We ran r2SCAN+D3(BJ) on tetragonal YRuIrSi$_2$ (I$\bar{4}$m2, no. 119) and found that its electronic DOS in a window of about ±0.4 eV centered on the Fermi energy is 0.322 states/eV per atom.
When a nanosheet of orthorhombic Si$_2$Se (Cmcm, no. 63) (N = 2 layers) is calculated with HSEsol, the ionisation energy is 5.10 eV.
When S substituting for Cl (next to 1 Mg and 2 Mn) in a sheet of Mg2MnCl6 (1 in 18) is calculated with r2SCAN+rVV10, the substitutional energy is 2.26 eV.
When a neutral interstitial Li atom (Li$_{i}$) in monoclinic Ge$_5$Si$_2$C (Cm, no. 8) (32-atom host supercell) is calculated with DFT-PBEsol (remark: doubtful: it relaxed to a cell whose proportions differ from the given one's by over 8%), the electronic DOS in a window of about ±0.4 eV centered on the Fermi energy is 0.124 states/eV per atom.
We ran DFT (LDA) on Sr on the Ta site (Sr$_{Ta}$) (site 1 of 2) in monoclinic TaSe$_3$ (P2$_1$/m, no. 11) (site fraction 1/12) and found that its electronic DOS in a window of about ±0.4 eV centered on the Fermi energy is 0.205 states/eV per atom.
When the (11-20) surface of RhCoCu2Al6 (P3m1) (8.1 Å film) is calculated with HSE03 (remark: doubtful), the electronic DOS in a window of about ±0.2 eV centered on the Fermi energy is 0.379 states/eV per atom.
When Ti on the Fe site (Ti$_{Fe}$) in L12 Ni$_3$Fe (25% Ti doping) is calculated with DFT (LDA), the electronic DOS in a window of about ±0.4 eV centered on the Fermi energy is 0.862 states/eV per atom, the degree of spin polarisation around E$_F$ is -40.83 %, the total magnetic moment per cell is 14.12 μB and the maximum site-projected spin moment is 2.898 μB.
When tetragonal SnPbTi$_2$O$_6$ (I4mm, no. 107) is calculated with DFT-HSE06, the theoretical electronic band gap is 2.40 eV.
We ran DFT-r2SCAN on a neutral N interstitial in LaPdTl (P31m) (27-atom cell, from the pure elements) and found that its formation enthalpy is -0.65 eV.
We ran HSE12 on the (11$\bar{2}$0) facet of trigonal CsRbPtC$_2$ (P3m1, no. 156) (11.0 Å thick film) and found that its theoretical minimum direct band gap is 1.960 eV.
When the (010) facet of monoclinic LiCaGaN$_2$ (P2$_1$/c, no. 14) (10.3 Å thick film) is calculated with DFT-HSE06, the E$_{surf}$ is 1.40 J/m2.
We ran DFT-r2SCAN on Sc on the Zr site (Sc$_{Zr}$) (13-fold site) in monoclinic Co$_2$Zr$_3$Si$_4$ (C2/m, no. 12) (site fraction 1/9) and found that its electronic DOS in a window of about ±0.4 eV centered on the Fermi energy is 0.550 states/eV per atom.
When the (101) facet of tetragonal Hf$_4$InSn (P4/mcc, no. 124) (6.5 Å thick film) is calculated with DFT-r2SCAN, the electronic DOS in a window of about ±0.2 eV centered on the Fermi energy is 0.908 states/eV per atom.
When neutral Y on the Lu site (Y$_{Lu}$) in monoclinic La$_2$YLuO$_6$ (P2$_1$/c, no. 14) (40-atom supercell, elemental reference states) is calculated with SCAN+rVV10 (remark: doubtful: it includes the strain energy of another functional's geometry), the formation enthalpy is -0.05 eV.
When Ni on the Cu site (Ni$_{Cu}$) (next to 2 Cr and 10 Cu) in cubic CrCu$_7$ (Fm$\bar{3}$m, no. 225) (site fraction 1/28) is calculated with DFT-r2SCAN, the cell length a is 7.249 Å, the mean dopant-site bond length (CN = 12) is 2.550 Å and the change in cell volume per atom is -0.461 %.
We ran DFT-r2SCAN on a film, in (111) orientation, of Rh$_3$Ga (~13 Å thick, outermost Ga replaced by Al) and found that its electron work function is 4.93 eV.
We ran DFT-r2SCAN on tetragonal Sc$_2$VAsO$_8$ (I$\bar{4}$m2, no. 119) and found that its Debye temperature Θ$_D$ from the average sound velocity is 592.2 K.
When DyMn2Ge2 (I4/mmm) is calculated with HSEsol, the net spin moment is 2.47 μB/atom.
We ran DFT-PBEsol on the (11-20) surface of ScTaN2 (P63/mmc) (6.1 Å film) and found that its ionisation energy is 3.53 eV.
We ran DFT-HSE06 on a neutral In monovacancy (V$_{In}$) (site 2 of 5) in monoclinic In$_5$Ga$_3$N$_8$ (Pm, no. 6) (32-atom host supercell) and found that its mean radial shift ⟨Δr⟩ of the defect's first neighbours (negative if inward) is 0.180 Å and its largest atomic shift in the host crystal is 0.300 Å.
When a neutral Al monovacancy (V$_{Al}$) (site 1 of 8) in monoclinic Al$_8$P$_2$As$_3$Sb$_3$ (Cm, no. 8) (32-atom supercell, elemental reference states) is calculated with DFT-PBEsol, the formation enthalpy is 2.61 eV.
When the (10-10) surface of WCo5 (P-62m) (15.1 Å film) is calculated with DFT-PBEsol, the E$_{surf}$ is 3.31 J/m2.
When the (110) facet of tetragonal Zr$_2$AgIn (P4/mmm, no. 123) (6.6 Å thick film) is calculated with DFT-HSE06, the electron work function is 3.90 eV.
We ran DFT-HSE06 on the (100) facet of tetragonal EuGa$_2$Al$_2$ (I4/mmm, no. 139) (6.3 Å thick film) and found that its electron work function is 4.13 eV.